Computed values

1. SiGe [P3m1, #156], +3.6% strain along [11-20], no Poisson relaxation: PBE0 computed E_gap 1.3 eV [observed: Si0.5Ge0.5 (alloy, amorphous): optical gap 1.43 eV (film, hydrogenated a-Si,Ge:H, about 50 at.% Ge, magnetron sputtered, Tauc plot)]